1. C2H4B7N7 [Pm]: HSE06 theoretical band-gap energy 5.7 eV
2. Sn2P2S6 [R-3]: HSE06+D3 theoretical band-gap energy 2.0 eV
3. CsGa2SbTe2 [P-4m2]: HSE06 theoretical band-gap energy 1.0 eV
4. (NO2)B2F7 [C2/c]: r2SCAN+rVV10 theoretical band-gap energy 4.4 eV
5. LuI3 [R-3c]: G0W0 with spin-orbit coupling theoretical band-gap energy 4.2 eV [experiment: LuI3 (R-3): band gap 4.2 eV]
6. Hf2ZrO3 [P-62m]: HSE06 theoretical band-gap energy 0.2 eV
7. PbBrF [P4/nmm]: DD-r2SCANH with spin-orbit coupling theoretical band-gap energy 3.9 eV
8. SiTeS [P21/c]: HSE06 with spin-orbit coupling theoretical band-gap energy 2.5 eV
9. perovskite KCuF3 [I4/mcm]: HSE06 theoretical band-gap energy 4.4 eV
10. PaB12 [P63/mmc]: r2SCAN theoretical band-gap energy 0.0 eV
11. (NO)(PF6) [P-1]: r2SCAN+rVV10 theoretical band-gap energy 3.0 eV
12. Y3Al3V2O12 [Ia-3d]: r2SCAN theoretical band-gap energy 0.9 eV